Relaxed structures from a DFT study of interstitial H near the interface of amorphous Al2O3 on SnO(001)

They can include metastable forms and reference structures, such as a clean host or a free molecule. Learned potentials proposed many of the starting structures, and made any amorphous part.

A periodic cell (Al50HO123Sn48, charge +1), relaxed in r2SCAN+rVV10:
222
Lattice="10.7281 0 0 0 10.7281 0 0 0 28.4067" pbc="T T T"
Sn 1.768 2.041 1.723
Sn 7.098 1.982 1.679
Sn 4.542 4.644 1.683
Sn 9.967 4.75 1.652
Sn 7.162 7.396 1.658
Sn 9.72 10.126 1.667
Sn 1.843 7.454 1.864
Sn 4.309 10.008 1.883
O 8.562 3.387 2.714
O 0.318 0.755 2.846
O 3.246 6.039 2.842
O 5.928 5.975 2.833
O 8.613 6.072 2.8
O 0.364 8.817 2.836
O 5.671 0.608 2.869
O 5.876 3.289 2.943
O 0.505 3.438 2.949
O 3.196 3.356 2.915
O 0.578 6.13 2.933
O 5.732 8.65 2.868
O 8.42 8.757 2.893
O 2.98 0.684 2.996
O 8.342 0.724 2.956
O 3.042 8.697 3.185
Sn 7.267 4.679 3.945
Sn 9.781 2.083 3.988
Sn 1.876 4.712 4.042
Sn 9.822 7.427 3.991
Sn 7.073 10.052 4.028
Sn 4.454 2.009 4.06
Sn 4.54 7.291 4.066
Sn 1.617 10.128 4.095
Sn 7.137 1.94 6.519
Sn 1.781 1.98 6.527
Sn 4.57 4.62 6.523
Sn 9.935 4.656 6.51
Sn 1.83 7.346 6.526
Sn 7.197 7.312 6.52
Sn 4.394 9.989 6.53
Sn 9.755 10.012 6.526
O 8.568 3.294 7.619
O 3.244 5.983 7.649
O 5.771 8.635 7.643
O 0.363 0.643 7.652
O 3.042 0.62 7.715
O 5.724 0.583 7.662
O 8.401 0.617 7.745
O 3.2 3.301 7.671
O 0.568 6.008 7.712
O 5.928 5.953 7.713
O 8.606 5.976 7.671
O 0.402 8.689 7.65
O 0.512 3.324 7.751
O 5.884 3.266 7.753
O 3.094 8.661 7.784
O 8.455 8.655 7.755
Sn 4.464 1.937 8.824
Sn 9.822 1.964 8.799
Sn 7.262 4.619 8.806
Sn 1.891 4.657 8.813
Sn 4.518 7.3 8.81
Sn 9.878 7.323 8.821
Sn 1.712 10.015 8.82
Sn 7.074 9.982 8.824
Sn 9.959 4.517 11.249
Sn 1.715 1.848 11.258
Sn 7.218 1.872 11.332
Sn 4.649 4.668 11.259
Sn 1.915 7.314 11.313
Sn 7.176 7.255 11.324
Sn 9.751 9.954 11.32
Sn 4.403 9.864 11.393
O 3.274 3.257 12.31
O 0.338 0.558 12.397
O 8.596 3.206 12.408
O 0.627 5.92 12.426
O 8.666 5.882 12.394
O 3.311 5.964 12.394
O 0.402 8.594 12.438
O 8.369 0.492 12.546
O 0.553 3.222 12.495
O 6.002 5.874 12.518
O 5.799 8.582 12.486
O 5.681 0.518 12.556
O 3.011 0.633 12.597
O 5.915 3.188 12.592
O 8.475 8.533 12.621
O 3.093 8.64 12.682
Sn 4.445 1.937 13.346
Sn 9.917 7.2 13.411
Sn 1.954 4.558 13.538
Sn 9.87 1.911 13.672
Sn 7.318 4.561 13.668
Sn 4.529 7.227 13.742
Sn 7.104 9.898 13.714
Sn 1.677 9.969 13.738
H 4.377 2.019 15.049
O 10.503 4.557 15.619
Al 10.425 6.522 15.921
O 1.532 6.247 16.072
O 3.101 8.792 16.382
Al 1.378 4.524 16.565
O 0.126 8.197 16.662
O 8.954 6.046 16.918
O 2.603 3.442 16.968
Al 1.909 7.712 16.97
Al 9.537 4.368 17.102
O 8.89 0.031 17.295
O 0.559 1.607 17.286
O 8.633 2.954 17.555
Al 9.877 9.281 17.644
Al 3.875 9.777 17.569
O 5.81 4.016 17.66
O 3.41 0.7 17.84
Al 2.191 1.98 17.79
Al 9.697 1.507 17.875
O 8.317 8.521 17.956
O 5.654 9.388 17.965
O 0.29 4.691 18.057
Al 7.336 10.199 18.178
Al 6.966 2.956 18.371
Al 8.359 6.832 18.389
O 4.348 6.692 18.473
O 6.706 1.215 18.686
O 1.716 7.095 18.653
O 6.751 6.617 18.9
Al 5.745 5.117 19.018
Al 5.532 7.888 18.971
O 3.026 9.318 19.07
O 10.704 9.421 19.215
Al 0.497 5.901 19.383
O 9.579 1.238 19.594
O 9.455 6.169 19.591
O 2.205 1.928 19.65
Al 3.238 6.151 19.696
Al 3.007 0.263 19.822
O 7.094 4.063 19.794
Al 1.576 8.564 19.937
O 7.677 10.101 19.962
O 1.9 4.993 20.17
O 4.577 5.143 20.428
Al 6.425 0.767 20.463
Al 9.529 10.066 20.457
O 4.559 0.57 20.642
O 5.674 8.384 20.698
Al 2.092 3.29 20.794
O 0.538 7.264 20.784
O 2.986 7.356 21.026
Al 9.973 2.022 21.072
O 1.892 9.991 21.085
O 8.93 8.457 21.31
O 6.239 2.287 21.412
Al 9.401 6.67 21.372
Al 7.216 8.991 21.538
O 0.569 3.047 21.585
Al 7.24 3.877 21.573
O 10.052 0.396 21.829
O 8.841 3.143 21.832
O 3.557 3.157 21.788
O 7.849 5.796 21.894
Al 4.45 7.912 21.914
Al 4.618 1.782 21.962
Al 1.469 6.427 22.096
O 6.851 10.671 22.101
Al 4.331 4.829 22.226
O 10.568 5.577 22.356
O 4.971 6.48 22.735
Al 2.088 9.481 22.75
Al 10.098 3.896 22.937
O 2.615 5.278 22.895
O 6.006 4.31 23.007
O 3.848 9.207 22.963
O 6.889 8.225 23.1
Al 6.715 6.328 23.15
O 1.478 7.847 23.238
Al 10.49 0.57 23.544
Al 7.376 0.598 23.618
O 4.379 1.067 23.552
O 1.353 10.613 23.847
O 10.487 2.29 23.927
O 7.281 2.257 24.128
O 8.939 10.669 24.128
O 9.1 4.392 24.35
Al 4.658 9.965 24.357
O 3.986 3.665 24.639
Al 2.643 4.816 24.631
Al 5.853 3.341 24.677
O 6.404 10.385 24.827
O 7.131 6.611 24.856
Al 1.434 7.44 24.949
Al 6.922 8.424 24.909
Al 3.721 1.822 25.09
O 1.058 4.292 25.198
O 5.123 8.393 25.264
Al 8.374 2.973 25.436
O 2.877 6.428 25.413
O 10.658 6.713 25.476
Al 0.476 2.535 25.579
O 3.587 10.599 25.63
O 2.085 1.828 25.703
Al 10.074 5.018 25.708
O 1.408 8.907 25.824
Al 1.67 10.724 25.814
O 5.279 2.022 25.887
O 6.966 4.01 25.91
Al 9.082 10.586 25.917
O 10.678 0.582 25.98
O 8.46 8.848 26.037
Al 4.308 7.193 26.307
Al 6.305 0.729 26.428
O 8.009 1.173 26.429
Al 7.051 5.694 26.361
O 9.841 3.311 26.459
Al 9.581 7.54 26.689
O 8.757 5.962 26.877
O 5.534 6.212 27.012
O 3.409 8.23 27.441
Al 3.872 9.983 27.381
Al 1.587 8.683 27.611
O 5.511 10.495 27.598
O 2.123 10.401 27.701
O 10.669 8.136 27.912

A periodic cell (Al50HO123Sn48, charge -1), relaxed in r2SCAN+rVV10:
222
Lattice="10.7281 0 0 0 10.7281 0 0 0 28.4067" pbc="T T T"
Sn 7.122 1.932 1.698
Sn 1.788 2.008 1.738
Sn 4.539 4.556 1.692
Sn 9.957 4.732 1.671
Sn 7.157 7.339 1.672
Sn 9.729 10.124 1.685
Sn 1.829 7.416 1.854
Sn 4.327 9.934 1.889
O 8.57 3.361 2.719
O 5.705 0.524 2.843
O 5.913 5.887 2.811
O 3.222 5.972 2.79
O 8.595 6.05 2.817
O 0.368 8.803 2.818
O 0.345 0.745 2.857
O 5.883 3.206 2.946
O 3.208 3.284 2.945
O 0.516 3.427 2.924
O 0.558 6.117 2.928
O 5.728 8.564 2.873
O 8.42 8.736 2.856
O 3.008 0.609 2.966
O 8.372 0.698 2.98
O 3.046 8.629 3.156
Sn 9.804 2.067 4.016
Sn 7.256 4.628 3.969
Sn 9.817 7.413 4.004
Sn 7.09 10.001 4.045
Sn 4.475 1.926 4.082
Sn 1.875 4.677 4.053
Sn 4.522 7.208 4.067
Sn 1.637 10.083 4.104
Sn 1.816 1.914 6.549
Sn 7.169 1.879 6.539
Sn 4.567 4.485 6.546
Sn 9.935 4.647 6.536
Sn 7.181 7.242 6.532
Sn 1.822 7.274 6.54
Sn 4.413 9.851 6.546
Sn 9.775 10.009 6.532
O 5.771 0.459 7.593
O 0.402 0.63 7.645
O 8.584 3.283 7.607
O 3.218 5.853 7.591
O 0.402 8.672 7.612
O 3.078 0.487 7.668
O 8.448 0.604 7.748
O 3.226 3.167 7.717
O 0.539 3.312 7.694
O 5.915 5.819 7.654
O 0.545 5.992 7.731
O 8.588 5.969 7.675
O 5.766 8.501 7.675
O 8.455 8.644 7.679
O 5.9 3.142 7.767
O 3.093 8.531 7.788
Sn 9.857 1.951 8.828
Sn 1.891 4.586 8.84
Sn 7.255 4.554 8.832
Sn 4.5 7.161 8.84
Sn 9.865 7.322 8.829
Sn 1.731 9.943 8.838
Sn 7.102 9.917 8.837
Sn 4.502 1.787 8.851
Sn 1.93 1.749 11.343
Sn 9.968 4.503 11.26
Sn 1.946 7.204 11.336
Sn 7.094 7.186 11.339
Sn 9.761 10.037 11.328
Sn 7.114 1.719 11.415
Sn 4.649 4.33 11.383
Sn 4.429 9.746 11.424
O 5.9 0.215 12.319
O 2.988 0.23 12.378
O 0.376 0.617 12.395
O 0.603 3.251 12.411
O 8.66 3.25 12.412
O 3.273 5.709 12.355
O 8.631 5.939 12.364
O 0.378 8.629 12.352
O 5.977 5.681 12.455
O 0.594 5.942 12.459
O 8.445 8.589 12.518
O 8.47 0.553 12.637
O 3.28 3.02 12.568
O 5.749 8.338 12.61
O 6.007 3.018 12.71
O 3.059 8.334 12.765
Sn 9.882 7.265 13.342
Sn 1.948 4.461 13.537
Sn 9.91 1.929 13.643
Sn 7.339 4.497 13.66
Sn 1.744 9.888 13.666
Sn 7.059 9.86 13.684
Sn 4.501 6.978 13.774
Sn 4.562 2.406 14.238
H 4.603 4.199 14.584
O 10.447 4.617 15.591
Al 10.382 6.568 15.852
O 1.489 6.295 16.045
Al 1.367 4.551 16.441
O 3.096 8.811 16.422
O 0.097 8.233 16.668
O 8.931 6.1 16.913
Al 1.87 7.745 16.933
O 2.568 3.488 16.994
Al 9.518 4.423 17.073
O 8.866 0.082 17.306
O 0.55 1.603 17.325
O 8.622 3.009 17.572
Al 9.862 9.334 17.623
Al 3.862 9.816 17.572
O 5.782 4.052 17.675
Al 2.169 2.024 17.802
O 3.384 0.731 17.9
Al 9.677 1.557 17.871
O 0.283 4.72 18.019
O 8.306 8.575 17.974
O 5.643 9.434 17.979
Al 7.32 10.242 18.168
Al 6.953 3.005 18.369
Al 8.353 6.88 18.376
O 4.366 6.703 18.488
O 1.722 7.129 18.642
O 6.691 1.264 18.694
O 6.753 6.663 18.919
Al 5.722 5.172 19.011
Al 5.525 7.929 18.968
O 3.049 9.34 19.101
O 10.696 9.467 19.203
Al 0.487 5.926 19.33
O 9.558 1.277 19.597
O 9.45 6.205 19.581
O 2.188 1.972 19.673
Al 3.216 6.186 19.681
Al 3.004 0.304 19.807
O 7.074 4.108 19.8
Al 1.56 8.606 19.915
O 7.66 10.146 19.963
O 1.874 5.036 20.181
O 4.551 5.17 20.431
Al 9.517 10.114 20.437
Al 6.413 0.808 20.46
O 4.549 0.608 20.651
O 5.665 8.42 20.702
Al 2.081 3.333 20.801
O 0.527 7.306 20.77
O 2.977 7.375 21.032
Al 9.966 2.061 21.067
O 1.871 10.025 21.082
O 8.924 8.499 21.299
O 6.228 2.324 21.422
Al 9.408 6.712 21.351
Al 7.21 9.031 21.526
O 0.559 3.083 21.6
Al 7.231 3.915 21.566
O 10.04 0.434 21.825
O 3.544 3.191 21.803
O 8.832 3.18 21.83
O 7.851 5.833 21.892
Al 4.437 7.945 21.906
Al 4.606 1.816 21.965
Al 1.467 6.457 22.067
O 6.839 10.706 22.103
Al 4.323 4.868 22.22
O 10.564 5.615 22.352
O 4.969 6.518 22.733
Al 2.075 9.509 22.739
Al 10.093 3.934 22.928
O 2.608 5.311 22.894
O 5.999 4.347 23.009
O 3.836 9.238 22.962
Al 6.715 6.368 23.141
O 6.895 8.261 23.094
O 1.469 7.875 23.226
Al 10.485 0.599 23.535
Al 7.372 0.625 23.616
O 4.369 1.097 23.557
O 1.345 10.638 23.845
O 10.473 2.316 23.932
O 7.274 2.285 24.12
O 8.937 10.695 24.127
O 9.096 4.421 24.344
Al 4.647 9.994 24.358
O 3.978 3.69 24.646
Al 2.634 4.841 24.624
Al 5.846 3.37 24.672
O 7.131 6.643 24.848
O 6.398 10.414 24.822
Al 1.425 7.467 24.934
Al 6.917 8.456 24.9
Al 3.716 1.845 25.098
O 1.052 4.314 25.196
O 5.118 8.417 25.247
Al 8.371 2.997 25.424
O 2.866 6.454 25.401
O 10.65 6.738 25.46
Al 0.469 2.555 25.58
O 3.585 10.627 25.639
O 2.078 1.851 25.705
Al 10.067 5.043 25.704
Al 1.669 0.014 25.825
O 1.407 8.928 25.819
O 5.279 2.052 25.886
O 6.965 4.037 25.899
Al 9.081 10.611 25.917
O 10.677 0.605 25.985
O 8.453 8.874 26.027
Al 7.045 5.72 26.35
Al 4.299 7.218 26.289
Al 6.304 0.758 26.426
O 8.008 1.202 26.414
O 9.834 3.337 26.452
Al 9.573 7.563 26.677
O 8.752 5.984 26.858
O 5.519 6.224 26.979
O 3.407 8.247 27.424
Al 3.872 10.001 27.411
Al 1.585 8.689 27.616
O 5.517 10.51 27.581
O 2.117 10.412 27.7
O 10.66 8.158 27.889

A periodic cell (Al50HO123Sn48, net moment 1 μB), relaxed in r2SCAN+rVV10:
222
Lattice="10.7281 0 0 0 10.7281 0 0 0 28.4067" pbc="T T T"
Sn 7.097 1.933 1.71
Sn 1.763 1.984 1.74
Sn 4.527 4.594 1.712
Sn 9.938 4.691 1.68
Sn 7.152 7.341 1.692
Sn 9.722 10.073 1.692
Sn 1.835 7.389 1.863
Sn 4.325 9.958 1.894
O 8.544 3.332 2.758
O 8.589 6.018 2.831
O 0.368 8.752 2.844
O 5.683 0.56 2.892
O 0.326 0.695 2.868
O 3.179 3.297 2.93
O 5.906 5.925 2.859
O 3.224 5.979 2.868
O 0.556 6.067 2.932
O 5.736 8.601 2.898
O 8.423 8.704 2.907
O 2.991 0.623 2.997
O 8.352 0.669 2.972
O 5.857 3.242 2.956
O 0.487 3.377 2.952
O 3.047 8.642 3.163
Sn 9.783 2.022 4.02
Sn 7.242 4.628 3.986
Sn 9.819 7.371 4.016
Sn 4.446 1.954 4.085
Sn 1.853 4.652 4.063
Sn 4.52 7.244 4.095
Sn 7.081 10 4.06
Sn 1.63 10.062 4.109
Sn 1.786 1.906 6.532
Sn 7.132 1.886 6.537
Sn 4.556 4.558 6.546
Sn 9.915 4.594 6.52
Sn 1.816 7.267 6.533
Sn 7.17 7.252 6.54
Sn 9.753 9.951 6.525
Sn 4.399 9.923 6.551
O 0.372 0.57 7.628
O 3.194 3.222 7.65
O 8.558 3.233 7.608
O 3.219 5.91 7.636
O 8.581 5.923 7.647
O 0.392 8.615 7.622
O 3.047 0.543 7.699
O 5.73 0.532 7.659
O 8.407 0.553 7.706
O 5.875 3.212 7.743
O 0.507 3.254 7.703
O 0.542 5.931 7.698
O 5.906 5.888 7.712
O 3.08 8.591 7.744
O 5.759 8.572 7.653
O 8.443 8.603 7.712
Sn 9.828 1.897 8.814
Sn 1.865 4.576 8.83
Sn 7.252 4.559 8.836
Sn 4.492 7.234 8.846
Sn 9.86 7.267 8.827
Sn 1.709 9.941 8.827
Sn 7.083 9.927 8.847
Sn 4.46 1.872 8.851
Sn 1.776 1.813 11.275
Sn 9.942 4.426 11.261
Sn 1.888 7.176 11.285
Sn 9.661 9.91 11.31
Sn 7.169 1.865 11.398
Sn 4.699 4.494 11.366
Sn 7.163 7.121 11.365
Sn 4.378 9.864 11.365
O 8.744 3.008 12.241
O 8.753 5.909 12.187
O 0.29 0.502 12.334
O 3.295 3.128 12.316
O 0.329 8.522 12.326
O 3.316 5.847 12.364
O 5.725 8.536 12.445
O 8.312 0.406 12.536
O 2.963 0.479 12.491
O 5.65 0.459 12.492
O 0.629 3.163 12.503
O 0.672 5.843 12.463
O 5.973 5.863 12.621
O 3.019 8.528 12.551
O 8.399 8.481 12.587
O 5.934 3.111 12.658
Sn 9.882 7.123 13.339
Sn 2.027 4.455 13.547
Sn 9.847 1.883 13.617
Sn 1.622 9.895 13.61
Sn 4.404 1.804 13.673
Sn 4.465 7.188 13.702
Sn 7.001 9.853 13.668
Sn 6.59 4.49 14.222
H 4.802 4.527 14.588
O 10.523 4.58 15.605
Al 10.427 6.538 15.857
O 1.538 6.284 16.042
O 3.098 8.84 16.407
Al 1.409 4.556 16.518
O 0.122 8.216 16.643
O 8.965 6.078 16.898
Al 1.901 7.745 16.93
O 2.632 3.534 17.076
Al 9.557 4.403 17.07
O 8.91 0.073 17.292
O 0.595 1.648 17.294
O 8.663 2.991 17.562
O 5.873 4.085 17.621
Al 9.89 9.315 17.613
Al 3.888 9.819 17.57
Al 2.214 2.038 17.813
O 3.416 0.736 17.895
Al 9.727 1.546 17.859
O 8.33 8.565 17.95
O 0.302 4.73 18.039
O 5.672 9.434 17.963
Al 7.353 10.241 18.16
Al 6.996 3.004 18.354
Al 8.38 6.87 18.361
O 4.391 6.707 18.469
O 1.748 7.128 18.634
O 6.723 1.264 18.681
O 6.78 6.664 18.904
Al 5.757 5.172 18.99
Al 5.553 7.931 18.958
O 3.08 9.339 19.094
O 10.727 9.457 19.188
Al 0.51 5.937 19.346
O 9.607 1.268 19.583
O 9.471 6.213 19.576
O 2.212 1.965 19.678
Al 3.247 6.183 19.668
Al 3.031 0.301 19.808
O 7.093 4.101 19.787
Al 1.594 8.602 19.91
O 7.693 10.146 19.951
O 1.901 5.042 20.187
O 4.583 5.166 20.41
Al 9.551 10.112 20.427
Al 6.442 0.808 20.45
O 4.579 0.608 20.644
O 5.695 8.422 20.691
Al 2.107 3.334 20.8
O 0.555 7.307 20.764
O 3.006 7.376 21.017
Al 9.996 2.06 21.056
O 1.897 10.023 21.074
Al 9.428 6.715 21.348
O 8.953 8.501 21.295
O 6.258 2.322 21.415
Al 7.239 9.031 21.519
O 0.586 3.084 21.598
Al 7.256 3.915 21.557
O 10.065 0.435 21.816
O 3.574 3.194 21.796
O 8.858 3.179 21.817
O 7.875 5.832 21.884
Al 4.465 7.947 21.893
Al 4.636 1.818 21.956
Al 1.496 6.453 22.058
O 6.868 10.705 22.094
Al 4.352 4.869 22.205
O 10.589 5.617 22.343
O 4.997 6.519 22.717
Al 2.1 9.508 22.731
Al 10.116 3.935 22.918
O 2.639 5.313 22.889
O 6.024 4.347 23.002
O 3.863 9.238 22.952
Al 6.739 6.368 23.133
O 6.92 8.262 23.089
O 1.498 7.873 23.218
Al 10.508 0.602 23.523
O 4.398 1.099 23.549
Al 7.398 0.629 23.606
O 1.367 10.64 23.837
O 10.495 2.318 23.928
O 7.302 2.286 24.121
O 8.962 10.7 24.121
O 9.124 4.425 24.338
Al 4.677 9.998 24.342
O 4.006 3.693 24.644
Al 2.664 4.844 24.618
Al 5.874 3.373 24.666
O 7.153 6.645 24.843
O 6.425 10.416 24.817
Al 1.455 7.466 24.924
Al 6.943 8.457 24.894
Al 3.743 1.853 25.086
O 1.082 4.318 25.193
O 5.144 8.424 25.252
Al 8.399 3.005 25.418
O 2.897 6.457 25.401
O 10.681 6.742 25.461
Al 0.495 2.561 25.572
O 3.607 10.625 25.622
O 2.105 1.853 25.694
Al 10.098 5.046 25.695
Al 1.69 0.021 25.801
O 1.434 8.931 25.807
O 5.303 2.052 25.881
O 6.991 4.041 25.897
Al 9.105 10.617 25.909
O 10.702 0.607 25.987
O 8.484 8.877 26.028
Al 7.074 5.725 26.345
Al 4.329 7.218 26.29
Al 6.327 0.757 26.419
O 8.03 1.199 26.423
O 9.861 3.342 26.449
Al 9.606 7.567 26.673
O 8.78 5.992 26.862
O 5.554 6.237 26.993
O 3.431 8.249 27.431
Al 3.895 10.004 27.371
Al 1.613 8.701 27.592
O 5.53 10.523 27.588
O 2.148 10.418 27.693
O 10.698 8.155 27.895

A periodic cell (Al50HO123Sn48, charge +1), relaxed in r2SCAN+rVV10:
222
Lattice="10.7281 0 0 0 10.7281 0 0 0 28.4067" pbc="T T T"
Sn 1.763 2.018 1.732
Sn 7.101 1.965 1.69
Sn 4.541 4.615 1.685
Sn 9.96 4.724 1.661
Sn 7.16 7.373 1.664
Sn 9.709 10.114 1.682
Sn 1.831 7.43 1.856
Sn 4.303 9.991 1.887
O 8.56 3.365 2.722
O 3.236 6.016 2.819
O 5.923 5.953 2.827
O 8.607 6.052 2.796
O 0.357 8.789 2.824
O 5.669 0.587 2.857
O 0.316 0.73 2.853
O 3.196 3.327 2.91
O 5.875 3.267 2.941
O 0.502 3.413 2.945
O 0.573 6.104 2.92
O 5.72 8.63 2.852
O 8.411 8.736 2.89
O 2.98 0.651 2.991
O 8.341 0.703 2.96
O 3.038 8.673 3.154
Sn 9.782 2.061 4.004
Sn 1.873 4.688 4.043
Sn 7.261 4.66 3.956
Sn 9.818 7.404 3.995
Sn 7.065 10.029 4.035
Sn 4.454 1.983 4.067
Sn 4.531 7.265 4.06
Sn 1.615 10.095 4.099
Sn 1.786 1.918 6.539
Sn 7.145 1.916 6.53
Sn 4.572 4.572 6.535
Sn 9.938 4.618 6.522
Sn 1.833 7.283 6.535
Sn 7.197 7.285 6.528
Sn 4.398 9.937 6.541
Sn 9.76 9.977 6.534
O 5.732 0.551 7.647
O 8.571 3.271 7.629
O 0.404 8.632 7.631
O 0.372 0.586 7.663
O 3.047 0.552 7.722
O 8.41 0.593 7.736
O 3.206 3.233 7.663
O 0.516 3.269 7.734
O 3.244 5.917 7.659
O 5.931 5.917 7.7
O 0.569 5.952 7.723
O 8.607 5.954 7.663
O 5.774 8.601 7.652
O 8.459 8.631 7.749
O 5.887 3.235 7.761
O 3.097 8.594 7.775
Sn 4.472 1.885 8.832
Sn 9.831 1.924 8.814
Sn 1.893 4.589 8.825
Sn 7.263 4.592 8.817
Sn 4.521 7.248 8.827
Sn 9.881 7.285 8.823
Sn 1.717 9.948 8.829
Sn 7.081 9.956 8.829
Sn 1.818 1.766 11.301
Sn 7.148 1.834 11.34
Sn 9.98 4.447 11.272
Sn 4.644 4.502 11.32
Sn 1.95 7.175 11.34
Sn 7.157 7.236 11.309
Sn 9.764 9.925 11.288
Sn 4.405 9.859 11.405
O 0.355 0.481 12.411
O 3.262 3.115 12.375
O 8.615 3.174 12.423
O 8.666 5.861 12.365
O 0.419 8.508 12.36
O 5.731 0.501 12.498
O 8.397 0.481 12.519
O 0.575 3.139 12.508
O 0.646 5.819 12.504
O 3.304 5.792 12.498
O 5.994 5.863 12.499
O 5.804 8.556 12.507
O 3.04 0.46 12.586
O 5.927 3.188 12.582
O 8.487 8.526 12.586
O 3.112 8.486 12.663
Sn 9.913 7.176 13.363
Sn 9.856 1.828 13.643
Sn 1.977 4.405 13.552
Sn 7.31 4.52 13.633
Sn 4.485 1.836 13.683
Sn 4.562 7.157 13.738
Sn 1.7 9.874 13.687
Sn 7.098 9.902 13.678
O 10.47 4.583 15.578
Al 10.413 6.552 15.861
O 1.527 6.255 16.05
O 3.15 8.753 16.42
Al 1.357 4.52 16.451
O 0.126 8.21 16.662
O 8.948 6.084 16.888
Al 1.907 7.722 16.931
Al 9.526 4.407 17.061
O 0.563 1.992 17.239
O 2.74 3.617 17.188
H 3.725 3.777 17.166
O 8.944 0.093 17.278
O 3.442 0.83 17.337
O 8.556 3.026 17.522
Al 3.852 9.902 17.491
Al 9.878 9.31 17.615
O 5.525 3.963 17.746
Al 9.697 1.617 17.816
Al 2.228 1.95 17.769
O 8.307 8.576 17.931
O 0.311 4.726 17.994
O 5.634 9.457 17.963
Al 7.338 10.25 18.137
Al 6.868 2.99 18.331
Al 8.359 6.876 18.344
O 4.353 6.704 18.479
O 1.736 7.147 18.642
O 6.685 1.248 18.66
O 6.742 6.644 18.827
Al 5.536 7.934 18.917
Al 5.687 5.182 19.025
O 2.93 9.546 19.013
O 10.701 9.451 19.198
Al 0.502 5.924 19.329
O 9.632 1.297 19.527
O 9.456 6.199 19.546
O 2.272 1.872 19.609
O 7.056 4.121 19.723
Al 3.221 6.2 19.698
Al 1.556 8.593 19.905
O 7.688 10.153 19.931
Al 2.942 0.234 20.077
O 1.904 5.004 20.119
Al 6.431 0.787 20.441
O 4.554 5.194 20.444
Al 9.517 10.085 20.428
O 4.556 0.583 20.677
Al 2.108 3.301 20.744
O 5.674 8.407 20.664
O 0.537 7.275 20.761
Al 9.968 2.053 21.027
O 2.987 7.432 20.991
O 1.849 9.968 21.149
Al 9.39 6.683 21.328
O 8.918 8.473 21.269
O 6.252 2.322 21.357
O 0.588 3.045 21.524
Al 7.237 3.921 21.515
Al 7.21 9.013 21.517
O 3.561 3.169 21.747
O 10.03 0.426 21.787
O 8.842 3.187 21.772
O 7.827 5.819 21.846
Al 4.46 7.937 21.901
Al 4.654 1.827 21.971
Al 1.434 6.434 22.092
O 6.851 10.694 22.077
Al 4.318 4.852 22.227
O 10.546 5.582 22.318
O 4.958 6.503 22.731
Al 2.073 9.448 22.809
Al 10.085 3.907 22.918
O 2.599 5.292 22.865
O 5.999 4.325 22.97
O 3.841 9.222 22.96
Al 6.706 6.342 23.129
O 6.878 8.241 23.072
O 1.458 7.828 23.248
Al 10.481 0.585 23.51
O 4.385 1.092 23.54
Al 7.371 0.605 23.606
O 1.335 10.623 23.84
O 10.489 2.306 23.88
O 7.269 2.27 24.089
O 8.938 10.677 24.101
O 9.082 4.4 24.319
Al 4.653 9.971 24.366
O 3.979 3.678 24.597
Al 2.629 4.824 24.611
Al 5.844 3.353 24.654
O 7.13 6.622 24.828
O 6.399 10.395 24.807
Al 6.915 8.434 24.893
Al 1.419 7.434 24.967
Al 3.714 1.828 25.082
O 1.039 4.302 25.154
O 5.118 8.397 25.241
Al 8.356 2.975 25.417
O 2.867 6.428 25.401
Al 0.464 2.543 25.549
O 10.636 6.717 25.459
O 3.58 10.62 25.624
O 2.075 1.846 25.682
Al 10.049 5.025 25.688
Al 1.661 0.01 25.825
O 1.408 8.916 25.81
O 5.275 2.042 25.868
O 6.957 4.022 25.878
Al 9.079 10.596 25.898
O 10.669 0.605 25.957
O 8.449 8.859 26.01
Al 7.038 5.703 26.339
Al 4.297 7.205 26.295
Al 6.299 0.749 26.419
O 8.003 1.193 26.384
O 9.828 3.318 26.422
Al 9.562 7.546 26.677
O 8.742 5.965 26.849
O 5.519 6.213 26.975
O 3.403 8.243 27.421
Al 3.865 9.998 27.408
Al 1.579 8.687 27.615
O 5.514 10.497 27.567
O 2.108 10.412 27.685
O 10.655 8.149 27.879
